DFT results

WMoSiN (Pmm2), +3% uniaxial strain along [010] by GGA-PBE → first-shell Mo bond distance (max.) 2.191 Å, average lateral strain -0.782 %
molybdenum sulfide selenide (C2/m), biaxial ε_∥ = +2%, (100) plane by r2SCAN+D3(BJ) → first-shell Mo bond distance (max.) 2.544 Å, strain along the (100) plane normal -0.813 %
PtIrMn3Mo3 (Pm), biaxial ε_∥ = +4.5%, (001) plane by DFT-LDA → first-shell Mo bond distance (max.) 3.073 Å, strain along the (001) plane normal -3.563 %
ordered W0.75Mo0.25O3 (Pmm2), uniaxial strain ε = -1.5% along [001] by GGA-PBEsol → first-shell Mo bond distance (max.) 1.893 Å, average lateral strain 0.265 %
MoNb2HfN4 (Cm), uniaxial strain ε = -0.75% along [001] by GGA-PBE → first-shell Mo bond distance (max.) 2.185 Å, average lateral strain 0.197 %
VMoW2S8 (Pmm2), uniaxial strain ε = +2% along [001] by PBE+D3(BJ) → first-shell Mo bond distance (max.) 2.401 Å, average lateral strain -0.315 %
ordered W0.6Mo0.4Si2 (Fmmm), uniaxial strain ε = +1.5% along [100] by GGA-PBEsol → first-shell Mo bond distance (max.) 2.633 Å, average lateral strain -0.194 %
ordered W0.25Mo0.75Te2 (Imm2), uniaxial strain ε = -0.5% along [001] by rev-vdW-DF2 → first-shell Mo bond distance (max.) 2.732 Å, average lateral strain 0.097 %
ordered W0.5Mo0.5N (Pmma), uniaxial strain ε = +1% along [010] by r²SCAN → first-shell Mo bond distance (max.) 2.199 Å, average lateral strain -0.242 %
Mo3NbSe8 (Pmm2), biaxial ε_∥ = -0.75%, (001) plane by r2SCAN+D3(BJ) → first-shell Mo bond distance (max.) 2.536 Å, strain along the (001) plane normal 0.256 %
Ni2Mo2W (C2/m), uniaxial strain ε = -1% along [100] by GGA-PBE → first-shell Mo bond distance (max.) 3.078 Å, average lateral strain 0.305 %
FeMoB2 (Pmc2_1), biaxial ε_∥ = +2%, (100) plane by GGA-PBEsol → first-shell Mo bond distance (max.) 2.377 Å, strain along the (100) plane normal -1.456 %